Simulation summary

| Crystal | Case | Theory | Remark | Cl 3p weight in the hole orbital created by vertical ionization [%] |
|---|---|---|---|---|
| gaseous VCl3(NMe2) | name: trichloro(dimethylamido)vanadium | ωB97M-V//ωB97X-D3(BJ) | spin-contaminated | 20 |